Computed values

According to PBEsol, Ta₂V₃W (R-3m, rhombohedral) (+1% biaxial strain in the (11-20) plane) has an energy relative to the unstrained cell of 3.009 meV/atom and a mean in-plane stress, positive in tension of 3.284 GPa.

At the r2SCAN+D3(BJ) level, In₄S₂Se₃Te (Pm, monoclinic) shows an onset of strong absorption (10 per μm) of 2.205 eV, a reflectance at 589 nm of 30.11 %, a refractive index at 589 nm of 3.382, an extinction coefficient at 589 nm of 0.393, a refractive index at 193 nm of 1.956 and an extinction coefficient at 193 nm of 1.936.

According to GFN1-xTB (tight binding), PbSi₆C₃Ge₄ (R3m, rhombohedral) has a volume of 18.5 Å³/atom.

According to r2SCAN+D3(BJ), Zr2IClBr4 (Cm) (Cm order with 33% unlike pairs) has a volume of 32.2 Å³/atom.

According to HSE06+D3, C₄H₅Br₃O₃ (P-1, triclinic) (at 6 GPa) (remark: doubtful) has a hole mass (harmonic mean over directions) of 2.267 m_e.

According to HSE06+D3(BJ), C₂F₃N (P2₁/c, monoclinic) (at 1.5 GPa) has a computed smallest direct gap of 8.643 eV.

At the LC-ωPBE level, CdGa₂S₂Se₂ (P1, triclinic) (on the lattice of MnGa2S2Se2) shows a computed smallest direct gap of 7.826 eV, a shear modulus (Hill average) of 25.93 GPa, a Young's modulus (Hill average) of 66.48 GPa, a Poisson's ratio (Hill average) of 0.282, a longitudinal speed of sound in a polycrystal of 4.183 km/s and a transverse speed of sound in a polycrystal of 2.305 km/s.

According to v2-sregTM, Os2Ir (C2/m) has a density of states within about 0.2 eV of the Fermi level of 0.781 states/eV per atom.

According to optPBE-vdW, Ca₃YNP₂ (Immm, orthorhombic) has an elastic Debye temperature of 469.5 K.

According to DD-r2SCANH, 3R-MoS₂ (R3m, rhombohedral) (+6.75% shear strain between [11-20] and [0001]) has a computed band gap of 1.47 eV.

According to PBEsol, CuCdF₅ (C2/m, monoclinic) has a mean distance from the Cd site to its 6 nearest neighbours of 2.240 Å.

At the r²SCAN level, SrBi₂PbO₆ (R3, rhombohedral) shows a formation energy of -1.59 eV/atom.